Computed values

formula, space group, method, lowest optical phonon frequency at Γ (imaginary shown as negative) [1/cm]
Ca2GaNbO6, I4/m, MACE-MPA-0+D3(BJ) (machine-learned potential), -138.9